First-principles data

When Nb1 O6 Sr2 Zr1 in No. 87 is calculated with DFT-LDA (remark: doubtful: it includes the strain energy of another functional's geometry), the ΔE relative to P4/mmm is -26.29 meV per atom.
When Al1 Ga2 P3 in No. 156 is calculated with PET-MAD-S 1.6 (machine-learned potential) (remark: without LO-TO splitting), the highest Γ-point phonon frequency is 441 cm⁻¹.